- monoclinic Ca2 Co1 O6 V1 (Cm, #8): PBE+U unit cell dimension a 10.01 Å, lattice parameter b 5.307 Å, lattice constant c 4.828 Å, angle between the a and c axes of the conventional cell 107.4 degrees
- VBC (P-6m2), on the lattice of MoBC: r2SCAN (remark: doubtful: it relaxed to a cell whose proportions differ from the given one's by over 8%) near-Fermi-level density of states (DOS, window half-width ≈ 0.2 eV) 0.493 states/eV per atom, Fermi-surface average of v$_{F}$ 3.660 10⁵ m/s
- tetragonal B4 Y1 (P4/mbm, #127): r2SCAN formation energy per atom -0.67 eV per atom; vs experimental value: formation enthalpy = -261.7 kJ/mol (UB4 type, 298 K, reaction calorimetry with Pt)
- tetragonal Cl1 Hg1 I1 (P-4m2, #115), +3% [100]/[001] shear strain: HSE06@PBE calculated E$_{g}$^dir 1.645 eV
- PbSi2Ge3 (P3m1), +0.75% biaxial strain in the (0001) plane: PBEsol near-Fermi-level density of states (DOS, window half-width ≈ 0.2 eV) 0.144 states/eV per atom
- MgAl (R-3m): r2SCAN lowest optical phonon frequency at Γ (imaginary shown as negative) 161.0 cm⁻¹
- tetragonal Al1 O4 P1 (I-4, #82), -2.25% (001) biaxial strain, out-of-plane dimension fixed: PBEsol electron effective mass 0.55 m_e
- monoclinic Cu1 Zr1 (Cm, #8): PBE near-Fermi-level density of states (DOS, window half-width ≈ 0.2 eV) 0.992 states/eV per atom